DFT (r2SCAN) run on RbCaVCl6 [P312], neutral interstitial vanadium, 27-atom cell finished: calculated widest gap near the Fermi level = 2.268 eV, calculated gap between filled and empty levels = 0.000 eV
hybrid DFT (HSE06) run on AuCuSn2 [P-3m1], neutral Sn vacancy (next to 6 Au), 36-atom cell, from the pure elements (remark: doubtful: it includes the strain energy of another functional's geometry) finished: formation energy = 1.01 eV
optB86b-vdW run on SnPtO4 [C2/m], sheet, 1 layer (remark: doubtful: it includes the strain energy of another functional's geometry) finished: formation energy = -1.07 eV/atom
SOGGA run on cesium ozonide (CsO3) [P21/c], (001) slab, 7.7 Å film (remark: doubtful: it includes the strain energy of another functional's geometry) finished: surface energy = 0.08 J/m2
DFT (LDA) run on Y4PSe2S [P2/m], Cl substituting for S (Cl_S), 1 in 4 finished: density of states within about 0.4 eV of the Fermi level = 0.398 states/eV per atom
DFT (r2SCAN) run on (110) ScZrN2 surface [P4/mmm], 6.8 Å film finished: surface energy = 1.53 J/m2
hybrid DFT (HSE06) run on HfRh2Zn [P4/mmm], neutral Zn-on-Rh antisite, 32-atom cell finished: density of states within about 0.4 eV of the Fermi level = 0.297 states/eV per atom
r²SCAN+rVV10 run on BeCdO2 [I-42d], (110) surface, 4.9 Å film finished: ionization potential = 5.89 eV
DFT (r2SCAN) run on RbCaSb [P4/nmm] finished: volume = 41.1 Å³/atom
DFT (PBEsol) run on Hf2NbMoC4 [R3m], (11-20) surface, 4.8 Å film finished: surface energy = 3.50 J/m2
hybrid DFT (HSE06) run on Zr2AgIn [I4/mmm], neutral Zr-on-In antisite (Zr_In), 32-atom cell, from the pure elements (remark: doubtful: it includes the strain energy of another functional's geometry) finished: formation energy = 1.53 eV
optB86b-vdW run on V3Si2 [P4/mbm], (100) surface, 12.6 Å film finished: calculated band gap = 0.00 eV